[r2SCAN+rVV10] AgCa₂AlTe₄ [I-42m]: volume = 36.6 Å³/atom
[r²SCAN] D023 MnPd₃, -2% (100) biaxial strain: total magnetic moment per atom = 1.25 μB/atom
[EAM (force field)] Ti₂Cu₃ [I4/mmm], +1.5% shear, axes [001] and [100]: E_strain = 0.785 meV per atom, τ_shear = 1.210 GPa
[HSE06] HfRhGa [Pnma] (remark: doubtful: it includes the strain energy of another functional's geometry): enthalpy of formation = -0.94 eV atom⁻¹
[r²SCAN] Bi₃AlO₆ [R3], at a pressure of 9 GPa: orientationally averaged effective hole mass (harmonic average) = 1.217 m₀
[PBEsol] Sc₃Sn [Pm-3m]: average DOS within approximately ±0.2 eV of the Fermi level = 1.997 states/eV per atom, average electron speed at the Fermi level = 1.775 10⁵ m/s
[r²SCAN] Nb₃Si₂ [P4/mbm], -1% (110) biaxial strain: lattice parameter a = 6.715 angstrom, unit-cell parameter c = 3.468 angstrom, crystal density = 7.112 g/cc, mean distance to the closest neighbouring atom = 2.523 angstrom, shortest Si–X distance (X in the first shell) = 2.394 angstrom, distance from silicon to the furthest atom in its first coordination sphere = 2.676 angstrom
[r²SCAN] CsCl-type cobalt monosilicide, alternating spin-up and spin-down (110) planes (remark: doubtful: it includes the strain energy of another functional's geometry): energy relative to the ferromagnetically initialized state = 126.5 meV per Co atom